First-principles data

Within PBEsol+D3(BJ), a neutral Si vacancy in willemite-II Si3N4 [I-43d] (28-atom cell) is found to have a net spin moment of the cell of 4 μB and a largest spin moment on one atom of 0.542 μB.